Simulation summary

At the DFT (r2SCAN) level, Sr5Ge7 (strontium germanide) in P-62m shows an absorptive part of the interband relative permittivity at 3 eV of 15 and an absorptive part of the interband relative permittivity at 5 eV of 6.6.